Computed values

At the transition-state theory on r2SCAN+rVV10 level, bis(ethylcyclopentadienyl)ruthenium adsorbed on a full inhibitor layer of 1-hexyne (bound by BuCCH → C6H9* + ½ H2; 6.3 per nm²) on bare Ru(0001) (1.57 nm² cell, gas at 10 Pa) (remark: not checked against measurements; with estimated vibrations) shows a log10 θ_mol,eq (fractional, non-reactive) at 250 °C of -9.5.
According to transition-state theory on HSE06-D3(BJ)//r2SCAN+rVV10, (cyclopentadienyl)tris(dimethylamido)hafnium adsorbed on a full inhibitor layer of trimethoxy(propyl)silane (bound by Si(nPr)(OMe)3 + H* → SiC5H13O2* + CH4O; 2.8 per nm²), less one molecule per cell, on amorphous SiO2 with 4.1 OH/nm² (1.45 nm² cell, gas at 10 Pa) (remark: not checked against measurements; one patch of a glass that a learned potential made; the adsorbed precursor has a lower state, perhaps behind a barrier; the slab has a lower form; with estimated vibrations) has a log10 θ_mol,eq (fractional, non-reactive) at 250 °C of -6.9.
According to transition-state theory on HSE06-D3(BJ)//r2SCAN+rVV10, isopropoxodimethylaluminium adsorbed on a full inhibitor layer of bis(dimethylamino)dimethylsilane (bound by SiMe2(NMe2)2 + H* → SiC4H12N* + C2H7N; 1.8 per nm²), less one molecule per cell, on amorphous Al2O3 with 7.2 OH/nm² (1.11 nm² cell, gas at 10 Pa) (remark: not checked against measurements; one patch of a glass that a learned potential made; the slab has a lower form; with estimated vibrations) has a log10 θ_mol,eq (fractional, non-reactive) at 250 °C of 0.0.
At the transition-state theory on HSE06-D3(BJ)//r2SCAN+rVV10 level, bis(ethylbenzene)molybdenum adsorbed on amorphous Si3N4 with 4.3 NH2 and 4.3 NH per nm² (1.16 nm² cell, gas at 10 Pa) (remark: not checked against measurements; a structure isn't fully relaxed; crowded by its periodic images; one patch of a glass that a learned potential made; the slab has a lower form) shows a log10 θ_mol,eq (fractional, non-reactive) at 250 °C of -3.6.
According to transition-state theory on r2SCAN+rVV10, triisobutylaluminium adsorbed on bare (110) face of molybdenum (1.54 nm² cell, gas at 10 Pa) has a log10 θ_mol,eq (fractional, non-reactive) at 250 °C of 0.0.
At the transition-state theory on r2SCAN+rVV10 level, dichlorobis(cyclopentadienyl)hafnium adsorbed on a full inhibitor layer of (dimethylamino)trimethylsilane (bound by SiMe3(NMe2) → SiC5H14N* + ½ H2; 2.0 per nm²) on bare (110) face of tungsten (1.48 nm² cell, gas at 10 Pa) (remark: not checked against measurements; with estimated vibrations) shows a log10 θ_mol,eq (fractional, non-reactive) at 250 °C of -9.2.
At the transition-state theory on rev-vdW-DF2//r2SCAN+rVV10 level, HfCl4 adsorbed on hydroxyl-covered (-111) face of monoclinic-phase HfO2 with 2.3 singly coordinated and 2.3 bridging OH species per nm² (1.31 nm² cell, gas at 10 Pa) (remark: not checked against measurements) shows a log10 θ_mol,eq (fractional, non-reactive) at 250 °C of 0.0.
According to transition-state theory on rev-vdW-DF2//r2SCAN+rVV10, bis(cyclopentadienyl)ruthenium adsorbed on bare (111) face of copper (0.88 nm² cell, gas at 10 Pa) (remark: this method missed its lab check on desorption) has a log10 θ_mol,eq (fractional, non-reactive) at 250 °C of -7.2.
At the transition-state theory on rev-vdW-DF2//r2SCAN+rVV10 level, (ethylcyclopentadienyl)(pyrrolyl)ruthenium adsorbed on hydroxylated m-ZrO2(-111) slab carrying 4.5 bridging OH per nm² (1.33 nm² cell, gas at 10 Pa) (remark: not checked against measurements) shows a log10 θ_mol,eq (fractional, non-reactive) at 250 °C of -2.0.
At the transition-state theory on optB88-vdW//r2SCAN+rVV10 level, tricarbonyl(trimethylenemethane)ruthenium adsorbed on a full inhibitor layer of benzenethiol (bound by PhSH → C6H5S* + ½ H2; 2.8 per nm²) on clean TiN(100) (1.78 nm² cell, gas at 10 Pa) (remark: not checked against measurements; its electronic state is in doubt; with estimated vibrations) shows a log10 θ_mol,eq (fractional, non-reactive) at 250 °C of -8.1.